DFT results

Task: estimate the HSE06 result for Li_i–Zn_Si in diamond cubic Si in Fd-3m, no. 227 (charge 0, spin 1/2, about C1 symmetry, nucleus: Si with 3 Si at 2.33 to 2.37 Å, 1 Zn at 2.50 Å and 1 Li at 2.68 Å, with the most spin) (remark: probably depends on the cell's size).
Answer: atomic spin population (Voronoi partitioning) 0.192 electrons, s-orbital spin population in the atom's PAW sphere 0.010 electrons, p-projected spin magnetization within the atom's PAW sphere 0.081 electrons and d-orbital spin population in the atom's PAW sphere 0.001 electrons

Task: estimate the r2SCAN on HSE06 geometries result for Y on Al's site next to Y on Al's site in wurtzite AlN in P63mc (charge -1, spin 1/2, about Cs symmetry, nucleus: Al with 4 N at 1.87 to 1.90 Å, 5.33 Å from the atom with the most spin).
Answer: ²⁷Al quadrupolar coupling constant 2.34 MHz and atomic spin population (Voronoi partitioning) 0.010 electrons

Task: estimate the rev-vdW-DF2 result for the band of the skeletal bend at Al bonded to three F and three O (mixed with the motion of the slab's own bonds; Al-F stretch of F bonded to three Al; 2 modes per cell) on fluorinated α-Al2O3(1-102), with 8.2 terminal F and 8.2 bridging F per nm² (A_cell = 1.2 nm²) (remark: such values missed their lab check in r2SCAN+rVV10; less sure, as it couples to atoms that were held).
Answer: intensity-weighted band centre (harmonic) 567 1/cm

Task: estimate the r2SCAN result for interstitial H near the Si(001)/SiO2 interface (d = 0.6 Å from interface 1 into the a-SiO2, q = +1: bonded to 2 Si, q = -1: bonded to 1 Si, Fermi level at the valence-band maximum of Si, relative to H2 molecules) (remark: one site in one model; its depth differs with its charge; not checked against measurements).
Answer: formation energy (q = +1) 0.60 eV

Q: What does r2SCAN-D4//ωB97X-D3(BJ) give for dissociative electron capture by gaseous MgCl(NiPr2) to give Mg(NiPr2) + Cl⁻ (remark: not checked against measurements)?
A: The thermodynamic threshold energy at 0 K is 1.30 eV.

Q: What does HSE06 on r2SCAN+rVV10 geometries give for Pca2₁ ZrO2 ((101) film at -1% in-plane biaxial strain, single-domain switching, polar and nonpolar (spacer) layers trading places) (remark: another path to the same state is lower)?
A: The computed E_gap (at the transition state) is 5.96 eV.

Q: What does r2SCAN+rVV10 give for Fe6 on S-deficient monolayer MoS2 (freestanding, one S vacancy per 16 top S sites) (lowest in energy among the heaped or upright isomers)?
A: The shortest intracluster Fe–Fe distance is 2.29 Å, the shortest interatomic distance to S in the surface is 2.25 Å, the Bader net charge on the supported cluster (positive = electron-deficient) is 1.87 e, the Hirshfeld net spin population N↑ − N↓ of the cluster is 16.8 Bohr magnetons and the cluster adhesion energy referenced to the unrelaxed gas-phase cluster in its supported shape (positive means bound) is 6.66 eV.

Task: estimate the RPBE//r2SCAN+rVV10 result for the reaction GaCH3(g) + H* → GaH(CH3)* (insertion in a surface bond) at a surface Ge atom on (110) face of germanium capped with hydrogen atoms (lateral cell area of 1.36 nm²) (remark: not checked against measurements).
Answer: binding energy before reaction (negative if bound) 0.10 eV and energy of the product relative to the separated reactants -0.80 eV

Q: What does LDA give for polar orthorhombic (Pca21) Hf0.5Zr0.5O2 with Ba on 3.12% of the cation sites and compensating vacancies on 1.56% of the O sites ((001) film at +1% biaxial strain, one quasi-random Zr16Hf15BaO63 cell, uniform polarization reversal with the polar and spacer layers swapping roles) (remark: the same calculation in r2SCAN+rVV10 missed its lab check; real films switch at far lower fields)?
A: The Ec,int from the path's maximum slope, forward direction is 17.2 MV/cm and the Ec,int from the path's maximum slope, backward direction is 10.2 MV/cm.

Task: estimate the HSE06 on r2SCAN+rVV10 geometries result for perovskite-phase SrTiO3 with Ca occupying 6 of the Sr sites and Hf occupying 6 of the Ti sites in 8 formula units (quasi-random site occupation (one cell), zero-stress geometry) (remark: not checked against measurements; the perovskite cell's tilts and polarity may come from its cation order).
Answer: energy with respect to 0.25 SrTiO3 + 0.75 CaHfO3 in their perovskite phases 97.1 meV per formula unit

Task: estimate the PBEsol ΔSCF on r2SCAN+rVV10 geometries result for a Si atom (bonded to 3 Cl and Si, and to 2 O of the surface) of intact adsorbed Si2Cl6 on clean m-HfO2(001) (at a coverage of 0.95/nm²) (remark: its lab check passed, but had no case like this; the surface is metastable, as it has a lower form; at best metastable, as a reacted form is lower).
Answer: Si 2p3/2 binding energy (referenced to the vacuum level of the adsorbate-free surface, calibrated to one measured line) 107.55 eV

Q: What does r2SCAN give for an O atom (bonded to 3 Ga; 2.86 Å from the defect) (the lower in coupling of 2 such) at interstitial H (charge +1; as a hydroxyl; nearest metals Ga at 2.3 Å, Ga at 2.4 Å, Ga at 2.4 Å, Ga at 2.5 Å and Ga at 2.9 Å) in amorphous Ga2O3 (remark: such values missed their lab check; a learned potential made the glass)?
A: The ¹⁷O quadrupolar coupling constant C_Q is 5.19 MHz and the asymmetry ηQ of the quadrupole coupling tensor is 0.24.

Q: What does HSE06 give for diffusion of interstitial boron in zinc-blende GaP in F-43m, no. 216 (path: the lowest for long-range travel, charge -1) (remark: not checked against measurements)?
A: The activation barrier for hopping is 0.88 eV.

Q: What does r2SCAN give for an In atom (with a share of the trapped electrons; neighbours O at 2.08, 2.12 and 2.17 Å; nearest metal Ga at 2.51 Å; 5.37 Å from the defect) at an O vacancy holding one H (charge -1; as H on metal; the missing O was bonded to 3 Ga; nearest metals Ga at 1.6 Å, Ga at 2.1 Å, Ga at 2.9 Å, In at 3.1 Å and In at 3.4 Å) in a-InGaO (In:Ga = 1:2) (remark: not checked against measurements; a learned potential made the glass; metals trap two of the electrons, and in HSE06 such forms are almost never as stable as charge +1; includes a lasting rearrangement of the glass; without the cell's charged background, about 0.2 eV higher per unit of positive charge; with the core hole its sign may differ)?
A: The In 1s binding energy shift in the initial-state approximation, relative to the In mean in the pristine film is 0.29 eV and the change in the atom's initial-state In 1s binding energy on introducing the defect is -0.26 eV.

Task: estimate the HSE06-D3(BJ)//r2SCAN+rVV10 result for the reaction Co* + SiF4(g) → [1 Si in Co's place, with 2 F adsorbed]* + CoF2(g) at a top Co atom (originally bonded to 5 O) on bare CoO(100) (1.42 nm² cell) (remark: not checked against measurements).
Answer: ΔE of the conversion reaction 2.48 eV

Q: What does ωB97M-V/SMD//B3LYP-D4 give for neutral hydrolysis of the Ge–N bond of GeF3-NHGe(OH)3 (a model cluster for the oxidized germanium nitride surface) in water (associative reaction in pure water with 3 more waters included explicitly) (remark: this method missed its lab check; no saddle was found, so a constrained structure stands in for it)?
A: The activation free energy from the separated reactants to the first transition state (Ge–O bond formation) at 25 °C is 16.5 kJ/mol.

Q: What does rev-vdW-DF2//r2SCAN+rVV10 give for initially bare β-Si3N4(10-10), after adsorbing 3.0 H per nm² (1.32 nm² cell) (remark: a rebuilt layer, which a real surface needn't reach)?
A: The modification-induced vacuum level shift, measured against the potential deep inside the slab is -0.72 eV.

Task: estimate the HSE06 result for the point defect Cr_i in GaAl3P4 (gallium aluminum phosphide) in P-43m, no. 215 (ordered phase of the alloy) (remark: a lower state may be missing; a less sure level; a charge may not be stable; this method missed its lab check on levels).
Answer: full width at half maximum of the emission band at 300 K for electron capture at charge +2 0.25 eV

Q: What does PBEsol on HSE06 geometries give for W_Hf–F_O in HfZrO4 (hafnium zirconium oxide) in Pc, no. 7 (polar orthorhombic phase, Hf and Zr in alternate (001) planes, charge -1, spin 1, on the O site with 2 Hf and 1 Zr at a mean 2.11 Å, about C1 symmetry, nucleus: F with 1 Zr at 2.29 Å, 1 Hf at 2.30 Å, 1 W at 2.32 Å and 2 O at 2.52 to 2.58 Å, part of the defect, 2.32 Å from the atom with the most spin) (remark: in a test radical the isotropic part was over 25% off the all-electron value)?
A: The ¹⁹F isotropic hyperfine interaction A_iso is 46.8 MHz and the anisotropic ¹⁹F hyperfine constant b (A∥ = a + 2b) is 8.15 MHz.

Q: What does LAK on r2SCAN geometries give for an O atom (bonded to 3 Ga; 2.92 Å from the defect) at interstitial H (charge -1; as H on metal; nearest metals Ga at 1.7 Å, Zn at 1.7 Å, Ga at 3.0 Å, Ga at 3.1 Å and Ga at 3.2 Å) in a-GaZnO (Ga:Zn = 5:1) (remark: such values missed their lab check; a learned potential made the glass; usually not the lowest form at this charge; includes a lasting rearrangement of the glass)?
A: The ¹⁷O quadrupolar coupling constant C_Q is 5.24 MHz.

Task: estimate the harmonic transition-state theory on r2SCAN+rVV10//rev-vdW-DF2 result for CCHCHCCCHCHC(a) → CHCHCCCHCHC(a) + C(a) on the iridium (100) surface (remark: the same calculation in rev-vdW-DF2 missed its lab check on barriers).
Answer: log10 of the forward rate coefficient in s⁻¹ at 200 °C -2.7, log10 of the forward rate coefficient in s⁻¹ at 300 °C 0.2, log10 of the forward rate coefficient in s⁻¹ at 400 °C 2.2 and common logarithm of the rate constant of the back reaction in s⁻¹ per site, at 300 °C and unit coverages -5.2

Task: estimate the rev-vdW-DF2 result for the reaction Ni(dmap)* → Ni* + dmap* on Al/Ni-terminated NiAl(110) precovered with 5.3 Al(CH3) per nm² (0.94 nm² cell, dmap: 1-dimethylamino-2-propoxide) (remark: this method missed its lab check on clean surfaces' barriers; an adsorbed state may be short-lived; the saddle has no imaginary mode on a rigid slab; a lower path may have been missed; DFT didn't follow the whole path).
Answer: Ea,rev (from separately adsorbed products) 1.00 eV

Q: What does optB86b-vdW on r2SCAN geometries give for vacancy-assisted rhenium migration in Ru-Ti compound RuTi in Pm-3m, no. 221 (substituting for Ti, as a complex with a vacant Ti site) (remark: not checked against measurements; activation energies built on it missed their lab check)?
A: The Em (3D) is 3.51 eV and the highest saddle-point energy for solute jumps, relative to the most stable solute–vacancy pair is 3.51 eV.

Q: What does PBEsol give for a single Co adatom on the Cu(111) surface whose outermost layer is one-quarter W (remark: the adatom is metastable, as it's lower once it enters or rearranges the surface; functionals disagree on its spin; the added element's arrangement is assumed)?
A: The energy change on exchange with a top-layer atom is -1.160 eV.